Calculated properties

r2SCAN+rVV10 predicts that polar orthorhombic (Pca21) HfO2 with Sc on 18.8% of the cation sites and compensating vacancies on 4.69% of the O sites (stress-free, one quasi-random Hf26Sc6O61 cell) (remark: the polar phase is strongly distorted; a more distorted form of the stress-free polar phase is lower) has a ⟨Z*⟩ of Sc of 3.93 e, a ⟨Z*⟩ of Hf of 5.14 e and a ⟨Z*⟩ of O of -2.58 e.